DFT results

compound	space group	theory	result
tetragonal ScHfZrRh	P4mm	DFT (r2SCAN)	net magnetization 0.18 μ_B/atom
Gd3Si2S8Cl	C2/c	DFT (r2SCAN)	mean Bader basin volume V$_{Bader}$ of Gd 16.9 Å^3; mean Bader basin volume V$_{Bader}$ of Si 5.3 Å^3; mean Bader basin volume V$_{Bader}$ of S 27.4 Å^3; mean Bader basin volume V$_{Bader}$ of Cl 31.8 Å^3
rhombohedral ordered Mg$_{1.5}$Zn$_{3.5}$Au	R-3m	DFT (r2SCAN)	interband ε$_2$ at 3 eV 11; interband ε$_2$ at 5 eV 2.8
triclinic PdC$_{10}$N$_2$H$_{10}$Cl$_2$	P-1	r²SCAN+rVV10	mean Bader basin volume V$_{Bader}$ of N 12.0 Å^3; mean Bader basin volume V$_{Bader}$ of H 6.0 Å^3; mean Bader basin volume V$_{Bader}$ of Pd 18.1 Å^3; mean Bader basin volume V$_{Bader}$ of C 10.5 Å^3; mean Bader basin volume V$_{Bader}$ of Cl 31.7 Å^3
rhombohedral Sc$_4$RhZn$_2$Al	R-3m	DFT (r2SCAN)	L* (CIELAB colour) 76; a* value 2; b* value 5; C* value in CIELAB color space 6
tetragonal LaIrGeP	P4/nmm	DFT (r2SCAN)	ΔE$_f$ -1.07 eV atom⁻¹
monoclinic K$_4$U$_3$TiN$_8$	C2	DFT (r2SCAN)	distance to the convex hull 35 meV atom⁻¹; cohesive energy per atom 5.09 eV atom⁻¹; D$_{calc}$ 6.53 g/cm³; formation energy with SOC -1.199 eV atom⁻¹
Ga4HCl6	Pmn21	r²SCAN+rVV10 shifted to the HSE06 gap	RI (long-wavelength limit) 1.98; electronic contribution to the dielectric constant 3.92; refractive index at 589 nm 2.04; long-wavelength Δn 0.028; birefringence value (Δn) at λ = 589 nm 0.039; V-number 22
triclinic MgTaV$_2$O$_6$	P1	r²SCAN+U	G 81.0 GPa; modulus of elasticity in tension 211 GPa; Poisson coefficient 0.30; D$_{calc}$ 6.21 g/cm³; bulk modulus of elasticity 177 GPa; elastic anisotropy index Aᵁ 0.03
rhombohedral CsNpBr$_6$	R-3m	r²SCAN+rVV10	m$_e$* 3.50 m_0
orthorhombic HfTaNb$_6$	Amm2	DFT (r2SCAN)	hyperbolic bandwidth 0.00 eV; average imaginary part of the interband relative permittivity (800–2500 nm) 45
orthorhombic La$_7$Co$_2$In$_3$	Cmmm	DFT (r2SCAN)	computed energy gap 0.00 eV
Ta3Ru5	Cmmm	DFT (r2SCAN)	L* (CIELAB colour) 79; a* value -1; b* value -3; C* value in CIELAB color space 3
tetragonal Hf$_3$Fe$_2$Ir	P4/mmm	DFT (r2SCAN)	modulus of the Fe atomic spin moment with SO coupling 1.41 μ_B; spin contribution to the total magnetic moment with SOC 1.21 μB per formula unit
Mg4In4Sn	I4/mmm	DFT (r2SCAN)	hyperbolic bandwidth 0.00 eV; average imaginary part of the interband relative permittivity (800–2500 nm) 66
tetragonal SrCdPF	P4/nmm	DFT (r2SCAN)	m$_e$* 0.29 m_0